Simulation summary

r2SCAN+D3(BJ) gives YLuO3 (space group R3c) (remark: doubtful) a hole mass (harmonic mean over directions) of 2.396 m_e.

r2SCAN predicts that Ba$_{3}$S$_{2}$Se$_{2}$Sr$_{3}$Te$_{2}$ (space group P2/m, #10) has a hole mass (harmonic mean over directions) of 0.489 m_e, a shear modulus (Hill average) of 23.97 GPa, a Young's modulus (Hill average) of 59.78 GPa, an energy of mixing from Ba3STeSe and Sr3STeSe in the P2/m structure of 38.38 meV/atom, a Poisson's ratio (Hill average) of 0.247 and a longitudinal speed of sound in a polycrystal of 3.969 km/s.

PBEsol gives SrInClBr2 (space group P21/m) a hole mass (harmonic mean over directions) of 4.148 m_e, a shear modulus (Hill average) of 6.77 GPa, a Young's modulus (Hill average) of 17.44 GPa, a Poisson's ratio (Hill average) of 0.287 and a longitudinal speed of sound in a polycrystal of 2.358 km/s.

r2SCAN+D3(BJ) gives BrHIY (space group P$\bar{3}$m1, #164) (remark: doubtful: differences from other cells or methods may come from unequal k-meshes, smearings or other settings) a hole mass (harmonic mean over directions) of 1.047 m_e.

rev-vdW-DF2 gives a freestanding sheet of AgI$_{3}$Pb (space group Cmc2$_{1}$, #36) (2 layers thick) a hole mass (harmonic mean over directions) of 1.427 m_e.

r2SCAN gives a sheet of TaGaOCl4 (space group C2) (1 layer) a hole mass (harmonic mean over directions) of 0.704 m_e.

r2SCAN+D3(BJ) gives a sheet of SnSSe (space group P63mc) (3 layers) a hole mass (harmonic mean over directions) of 0.422 m_e.

r2SCAN+D3(BJ) predicts that Y2CI2 (space group P-3m1) has a hole mass (harmonic mean over directions) of 0.500 m_e.

TASK predicts that Cs$_{2}$H$_{5}$N (space group Cm, #8) has a hole mass (harmonic mean over directions) of 1.605 m_e.

r2SCAN gives Ac$_{2}$Cu$_{2}$O$_{2}$SSe (space group Imma, #74) a hole mass (harmonic mean over directions) of 0.756 m_e and an energy of mixing from AcCuOS and AcCuOSe in the P4/nmm structure of -1.136 meV/atom.

LDA predicts that Ag$_{2}$CaF$_{8}$Ge (space group Cmmm, #65) (remark: doubtful) has a hole mass (harmonic mean over directions) of 5.138 m_e.

r2SCAN gives Mg2Sn2GeO8 (space group C2) (remark: doubtful) a hole mass (harmonic mean over directions) of 2.667 m_e.